At the r²SCAN level, S at the Σ3 (112)[1-10] symmetric tilt grain boundary in fcc Cu (1.6 solute atoms per nm²) (remark: this method missed its lab check) shows a segregation energy from its most stable site in bulk Cu (negative if bound) (most stable site) of -0.50 eV.
At the ωB97M-V/SMD//B3LYP-D4 level, the aqueous reaction H3PO4 + [Si(OH)3(OGa(OH)3)]⁻ → [P(O)(OH)2(OGa(OH)3)]⁻ + Si(OH)4 (1 mol dm⁻³ in pure water, undissociated forms, no explicit solvent) (remark: checked against only a few measurements) shows a Gibbs energy of reaction at 25 °C of -35.5 kJ/mol and an electronic energy of reaction of -40.5 kJ/mol.
At the ωB97M-V//ωB97X-D3(BJ) level, gaseous GeH3(tBu) (name: (tert-butyl)germane) shows a C 2p share of the orbital emptied by vertical ionization of 48 %, a H 1s share of the orbital emptied by vertical ionization of 25 %, a Ge 4p share of the orbital emptied by vertical ionization of 23 % and a root-mean-square radius of the orbital emptied by vertical ionization of 1.9 Å.
At the r2SCAN+rVV10 level, a shorted capacitor of tetragonal (P4mm) BaTiO3 (001) between RuO2-ended SrRuO3(001) electrodes (17 cation planes thick, ending in BaO, at -3% biaxial strain, cubic perovskite SrRuO3 strained to fit the film, abrupt single-domain model) (remark: not checked against measurements) shows a lower principal strain of the electrode to fit the film (positive if tensile) of -1.9 % and a higher principal strain of the electrode to fit the film (positive if tensile) of -1.9 %.